DFT results

tetragonal Ag2AlGaTe4 in #82
functional: r²SCAN+rVV10
first-neighbor distance r(Al–Te): 2.62 Å
first-neighbor distance r(Ga–Te): 2.63 Å
first-neighbor distance r(Ag–Te): 2.77 Å

hexagonal lanthanum(III) oxide, Ni_i migration, doubly positive, unpaired electrons: 2
functional: hybrid DFT (HSE06)
remark: The lowest form's or the saddle's largest moves, in the smaller cell and then in HSE06, add up to over 0.8 Å, so HSE06's value is less sure
energy barrier for migration within the (0 0 1) plane: 0.85 eV

orthorhombic Ba2BiInS5 in #36, (100) face, Ba2BiInS5 termination above Ba2BiInS5
functional: r²SCAN+rVV10
Δz of surface Bi (positive away from the slab center): -0.23 Å
Δz of surface Ba (positive away from the slab center): -0.13 Å
Δz of surface In (positive away from the slab center): -0.32 Å

triclinic C9H10N4S2 in #2, vacancy on the nitrogen sublattice (VN), site 2i at 0.39 0.29 0.87, in equilibrium with the phases into which the crystal would decompose
functional: r²SCAN+rVV10 with HSE06 band edges
defect formation energy E^f for a mid-gap Fermi level: 2.89 eV

triclinic ordered Hf0.25Ti0.75O2 in #2
functional: r²SCAN with HSE06 band edges
remark: only lower bounds
n-type pinning energy below the conduction band minimum: -0.32 eV

V2MoFe in Fm-3m, (100) surface, ending in MoFe over 2 V
functional: DFT (r2SCAN)
workfunction: 3.67 eV

M'-type lutetium orthotantalate, vacancy on the oxygen sublattice (VO), site 4g at 0.27 0.43 -0.0
functional: DD-RSH-CAM
remark: further charges may be stable
(2+/0) CTL above the VBM: 4.56 eV
(2+/0) CTL below the CBM: 2.40 eV
(0/-) CTL above the VBM: 5.80 eV
(0/-) CTL below the CBM: 1.15 eV
(-/2-) CTL above the VBM: 6.09 eV
(-/2-) CTL below the CBM: 0.86 eV

hexagonal Al5Co2 in #194, isolated W solute atom
functional: DFT (r2SCAN)
remark: it replaces Co; with a chemical potential of -1.24 eV for the replaced atom
E_sol relative to the pure solute element: 0.94 eV